crystal	system	functional	remark	isotropic ⁶⁹Ga hyperfine coupling a [MHz]	axial ⁶⁹Ga hyperfine coupling b (A∥ = a + 2b) [MHz]
wurtzite GaN	v<sub>Ga</sub>-S<sub>N</sub> pair, charge +1, spin 3/2, about C3v symmetry, nucleus: Ga with 4 N at 1.94 to 1.95 Å, 3.49 Å from the atom with the most spin, mean of 3 alike	DD-PBE0 on HSE06 geometries	the ground state is unsure; the isotropic part lacks core polarization	-2.44	0.20